| crystal | space group | case | functional | remark | result |
|---|---|---|---|---|---|
| diamond-cubic Ge | Fd-3m | interstitial Ti, in its lowest form at each charge | DD-r2SCAN | - | relaxation volume at charge +2, Fermi level at the top of the valence band 16.9 Å3; relaxation volume at charge +2, Fermi level at the bottom of the conduction band 32.4 Å3; rate of change of the formation energy with equibiaxial tensile strain in (001), charge +2, Fermi level at the top of the valence band -102 meV/%; lowest slope of formation energy vs. tensile strain among defect orientations, uniaxial stress along [110], charge +2, Fermi level at the valence band maximum -52 meV/%; upper limit over orientations of the formation energy vs. tensile strain slope, uniaxial stress along [110], charge +2, Fermi energy at the valence band edge -48 meV/% |
| gas-phase abstraction Pt(MeCp)(CH3)3 + OH → Pt(MeCp)(CH2)(CH3)2 + H2O | - | - | ωB97M-V//ωB97X-D3(BJ) | this method missed its lab check on transition metals' reaction enthalpies | reaction enthalpy ΔH_r (298 K) -72.3 kJ mol⁻¹; ΔG_r at 1 bar and 100 °C -76.3 kJ mol⁻¹; ΔG_r at 1 bar and 200 °C -77.7 kJ mol⁻¹; ΔG_r at 1 bar and 300 °C -79.3 kJ mol⁻¹; ΔG_r at 1 bar and 400 °C -80.9 kJ mol⁻¹ |
| bare (110)-oriented molybdenum surface | - | Si atom (bonded to 4 F) of intact adsorbed SiF4, coverage 0.89 per nm² | RPBE ΔSCF on r2SCAN+rVV10 geometries | its lab check passed, but had no case like this; at best metastable, as a reacted form is lower | silicon 2p3/2 electron binding energy below the Fermi level after calibration against a single experimental peak 102.31 eV |
| F-segregated Mo(110)/Ru(0001) coincidence interface | - | one solute atom per 1.05 nm², matched at 15:16 surface cells, rotated by 24.7°, Ru strained by 3% and 0.9% | DFT-PBEsol | not checked against measurements; an idealized interface, with no sites tried inside the Ru | lowest segregation energy, referenced to a substitutional site in bulk Mo (negative values favour segregation) -1.33 eV |
| SiMe4 adsorbed on amorphous HfO2 with 6.7 OH per nm² | - | coverage 0.84 per nm², intact | rev-vdW-DF2//r2SCAN+rVV10 | not checked against measurements; one small patch, and a learned potential made the glass | adsorption energy (negative if bound) -0.54 eV |
| gaseous GaCl3(AsH3)⁺ | - | doublet, in loosely held pieces, cation of: (arsine)trichlorogallium | ωB97X-D3(BJ) | DFT may falsely share the charge between the ion's pieces | vibrational zero-point energy 0.771 eV; lowest harmonic frequency 32 cm⁻¹; highest harmonic frequency ω_max 2404 cm⁻¹ |
| initially clean Si(100)-p(2×2) (asymmetric dimers) with 5.1 HF/nm² added | - | recoil ejection of H from the surface, kick along the outward normal to the H atom, which has 1 H-Si bond to the surface and is outermost, 1.18 nm² cell at 0 K | PBEsol on r2SCAN geometries | the same calculation in r2SCAN missed its lab check on differences between elements' cohesive energies | energy cost of removing a neutral hydrogen atom with all atomic positions fixed 3.51 eV |
| adsorbed SiF3CH3 on Si-terminated TaSi2(10-12) | - | - | rev-vdW-DF2 | - | d_C–H of the adsorbed species 1.10 Å; d_C–Si of the adsorbed species 1.83 Å; d_max(Si-F) within the adsorbate 1.60 Å |
| a free-standing (100) film of 2 cation layers cut from polar orthorhombic (Pca21) ZrO2 | - | polar axis c, with 2 H2O taken up on each face per 26 Å² cell | one-shot HSE06 on r2SCAN+rVV10 orbitals and geometries | the same calculation in r2SCAN+rVV10 missed its lab check; rough, as the bare film leaves this phase | energy of adsorption on the initially bare film, per H2O (negative when energetically favoured) -0.968 eV |
| amorphous Al2O3 with 7.2 × 10¹⁴ F atoms/cm² | - | reaction MoOCl4 → MoOCl3* + Cl*, 1.11 nm² cell, gas at 10 Pa | transition-state theory on rev-vdW-DF2//r2SCAN+rVV10 | this method missed its lab check on sticking probabilities; includes a rearrangement of the surface; one patch of a glass that a learned potential made; the product can fall back, so it assumes a further step that takes 1 s; the slab has a lower form; with estimated vibrations | base-10 logarithm of the per-site net rate in s⁻¹ at 150 °C, assuming no competing reactions -5.0; base-10 logarithm of the per-site net rate in s⁻¹ at 250 °C, assuming no competing reactions -6.9; base-10 logarithm of the per-site net rate in s⁻¹ at 350 °C, assuming no competing reactions -8.1; base-10 logarithm of the per-site net rate in s⁻¹ at 450 °C, assuming no competing reactions -9.0 |
| HfO2 in the polar orthorhombic Pca2_1 structure with Y replacing 6.25% of the cations and O vacancies on 1.56% (compensating) and 1.56% (uncompensated) of the O sites | - | stress-free, one quasi-random Hf30Y2O62 cell, single domain, axis 1 the long one and 3 along the polarization as counted from fluorite | DFT-PBEsol | not checked against measurements | elastic constant C44 84 GPa; elastic constant C55 81 GPa; elastic constant C66 115 GPa |
| loss of one I atom from adsorbed WO2I to the surface, forming WO2* and I*, on Si-terminated WSi2(112) in the tetragonal phase | - | - | harmonic transition-state theory on rev-vdW-DF2 | this method missed its lab check on barriers | log10 k_fwd (s⁻¹) at 200 °C 10.7; log10 k_fwd (s⁻¹) at 300 °C 10.9; log10 k_fwd (s⁻¹) at 400 °C 11.1 |
| gas-phase dissociative electron attachment e⁻ + SiBr(NMe2) → Si(NMe2) + Br⁻ | - | - | r2SCAN-D4//ωB97X-D3(BJ) | not checked against measurements | thermochemical threshold E_th(0 K) 0.47 eV |
| amorphous indium gallium zinc oxide with an atomic ratio of In:Ga:Zn = 2:1:1 | - | O atom (neighbours Ga at 1.86 Å (which has 5 O), Zn at 1.87 Å (4 O), In at 2.05 Å (5 O); 2.51 Å from the defect) at an O vacancy (charge +2; the missing O was bonded to 2 In and 2 Zn; nearest metals Zn at 2.2 Å, Zn at 2.4 Å, In at 2.5 Å, In at 2.7 Å and Ga at 2.9 Å) | DFT (r2SCAN) | such values missed their lab check; a learned potential made the glass; includes a lasting rearrangement of the glass | electric quadrupole coupling constant C_Q of the O-17 nucleus 3.61 MHz; EFG asymmetry parameter η 0.11 |
| the gas-phase dissociation PhCF3⁺ → Ph⁺ + CF3 | - | parent molecule: trifluoromethylbenzene | ωB97M-V//ωB97X-D3(BJ) | not checked against measurements | reaction energy for dissociation at 0 K 3.36 eV |
| bare Co(0001) | - | ordered monolayer of the phosphonic acid C12H27O3P (R-PO(OH)2 → RPO3* + H2, R = dodecyl), 4.76 molecules per nm², 1 per cell | r2SCAN+rVV10 on rev-vdW-DF2 geometries | not checked against measurements; uncertain by about 0.2 μB | change in the ferromagnetic slab's spin magnetic moment on monolayer formation 0.9 μB per molecule |
| amorphous indium-zinc oxide (1:1 In:Zn) | - | O atom (bonded to 3 In and 1 Zn; 2.97 Å from the defect) at an O vacancy holding one H (charge +1; as H on metal; the missing O was bonded to 3 In and 1 Zn; nearest metals In at 2.0 Å, In at 2.3 Å, In at 2.5 Å, Zn at 2.6 Å and Zn at 2.6 Å) | DFT (r2SCAN) | not checked against measurements; a learned potential made the glass; without the cell's charged background, about 0.2 eV higher per unit of positive charge; with the core hole its sign may differ | initial-state oxygen 1s core-electron binding energy minus its mean value in the film without defects -0.22 eV; change in the atom's initial-state O 1s binding energy on introducing the defect -0.22 eV |
| La2Si2O7 glass | - | reaction Si-O + H2O → Si-OH + H-O of one molecule with one Si-O bond, at one 1.6 Å bond picked as typical, with the attacked Si bonded to 4 O, and the leaving O to 1 Si and 2 La at angles of 124° and 134° to the bond | r2SCAN+rVV10 | this method missed its lab check on reaction energies; a learned potential made the glass; other bonds change too; the search is unsure in glasses with a metal | net reaction energy E_rxn (reference: molecule in vacuum and empty glass matrix, negative values favorable) 0.23 eV |
| elementary step Al(CH3CH(CH3)O)I* → CH3CH(CH3)O* + AlI* on Al3Ti(110) (Al termination) | - | - | optB88-vdW//rev-vdW-DF2 | this method puts whole depositions too far uphill | reaction energy with each species adsorbed separately 0.56 eV |
| B-substituted wurtzite AlN (6.25% cation-site substitution) | - | stress-free, one quasi-random Al45B3N48 cell, uniform polarization reversal through the layered hexagonal structure | DFT-PBEsol | the same calculation in r2SCAN+rVV10 missed its lab check; real films switch at far lower fields | theoretical intrinsic coercivity from the steepest slope of the polarization-reversal path, forward 30.0 MV/cm; E_c,int from the path's maximum slope, backward direction 30.0 MV/cm |
| SiCl2F2* decomposition to SiClF2* + Cl* on the Si termination of C49-TiSi2(021) in the a < c < b cell setting | - | - | rev-vdW-DF2 | the saddle is mainly another motion than the bond's breaking | Si-Cl separation at the saddle point for the dissociating bond 2.09 Å; imaginary frequency of the transition state (magnitude, rigid slab) 53 cm⁻¹; Bader charge on the adsorbate in the transition state (net) -0.36 e; zero-point vibrational energy correction to the forward reaction barrier -0.03 eV |
| wurtzite beryllium monoxide | - | As-for-Be substitution, with the pure elements as reservoirs | rev-vdW-DF2 with HSE06 band edges | not checked against measurements | formation energy with the Fermi level at midgap 9.66 eV; most stable charge state with the Fermi level at midgap 1 e |
| reaction SiOF2⁺(g) → SiOF⁺(g) + F(g) | - | - | ωB97M-V//ωB97X-D3(BJ) | not checked against measurements | reaction energy for dissociation at 0 K 4.69 eV |
| BaPdAs2 | Cmcm, no. 63 | r2SCAN structure, axes c < a < b | DFT-PBEsol | - | a-axis ρ₀λ figure of merit in the constant-mean-free-path approximation 21.0 ×10⁻¹⁶ Ω m²; resistivity–mean free path product for transport along b, constant-λ approximation 63.0 ×10⁻¹⁶ Ω m²; resistivity–mean free path product for transport along c, constant-λ approximation 15.8 ×10⁻¹⁶ Ω m²; ρ·λ (constant-MFP model, with ρ taken as 3/Tr σ) 23.7 ×10⁻¹⁶ Ω m² |
| bare Cu(111) | - | ordered monolayer of the phosphonic acid C11H23O3P (R-PO(OH)2 → RPO3H* + ½ H2, R = undec-10-enyl), 4.55 molecules per nm², 1 per cell | optB88-vdW on rev-vdW-DF2 geometries | not checked against measurements; noisy by about 0.05 eV | Φ_bare 5.06 eV |
| gas-phase electron-impact dissociative ionization HSCH2CH2SH + e⁻ → HSCH2CH2S⁺ (rearranged) + H + 2e⁻ | - | parent molecule: 1,2-ethanedithiol | B2GP-PLYP-D3(BJ)//ωB97X-D3(BJ) | not checked against measurements | thermochemical threshold E_th(0 K) 10.21 eV |
| bare W(110) | - | reaction Hf(NMe2)4 → C8H23HfN4* + H* (by C-H scission; Hf(NMe2)4 = tetrakis(dimethylamido)hafnium) at a full inhibitor layer of trimethoxy(propyl)silane (bound by Si(nPr)(OMe)3 → SiC5H13O2* + CH2O* + ½ H2; 2.0 per nm²), 1.48 nm² cell | optB88-vdW//r2SCAN+rVV10 | not checked against measurements; an unconfirmed saddle; the inhibitors move aside, over an unknown barrier | TS energy relative to separated reactants 0.45 eV; activation energy from the adsorbed state 1.54 eV; TS energy on the inhibited surface relative to that on the uninhibited surface, each at its best site 3.37 eV |
| MoSSe/WSe2 van der Waals bilayer (AbA BcB, upper layer ordered S-Mo-Se from the interface) | - | sites lettered from the bottom, anions in capitals, strained to a common lattice | optB86b-vdW | not checked against measurements | valence band edge E_v relative to the vacuum above the top surface -4.696 eV; CBM vs. vacuum (top surface) -3.960 eV |
| reaction PtCl2(CO)2(g) + 2 SiH3CH3(g) → PtSi(s) + SiCl2(g) + 2 CO(g) + 3 H2(g) + 2 CH3(g) | - | - | RPBE//rev-vdW-DF2 | this method missed its lab check, putting depositions too far uphill | electronic contribution to the reaction energy 3.96 eV; Gibbs free energy of reaction at 200 °C and 1 bar partial pressure of each gas 0.35 eV; Gibbs free energy of reaction at 300 °C and 1 bar partial pressure of each gas -0.31 eV; Gibbs free energy of reaction at 400 °C and 1 bar partial pressure of each gas -0.96 eV |
| borophosphosilicate glass with three B and two P to 14 Si (modelled as Si28B6P4O75) | - | one Kr atom, at one cell's lowest site, centred 3.02 Å from the nearest atom of the undisturbed glass, closest contact Kr to O 3.15 Å | rev-vdW-DF2 on r2SCAN+rVV10 geometries | not checked against measurements; the glass is a bond-switching model | incorporation energy relative to the isolated gas species (negative if bound) -0.16 eV |
| gaseous AlCl3(AsH3) | - | name: (arsine)trichloroaluminium | B2GP-PLYP-D3(BJ)//ωB97X-D3(BJ) | not checked against measurements; DFT may falsely share the charge between the ion's pieces | adiabatic IP (cation fragments into a weakly bound complex) 9.76 eV |
| aqueous In(OH)2(H2O)-OIn(OH)2(H2O) + H2PO4⁻ reaction (In–O cleavage, In2O3 cluster model) | - | 3 further explicit waters, etchant at 1 mol/L, a path on which the metal first binds the new group | r2SCAN-D4/SMD//B3LYP-D4 | this method missed its lab check; the change with temperature is unreliable; the metal has fewer neighbors than in many solids, so may react far more easily than its film; the metal may hold too few waters; ωB97M-V's barriers on metals are below measured ones; forms with a further bridge, which can be much lower, were left out | log10 of the Eyring rate constant per bond (s⁻¹) at 80 °C and 1 M etchant 5.9; log10 of the Eyring rate constant per bond (s⁻¹) at 160 °C and 1 M etchant 7.1 |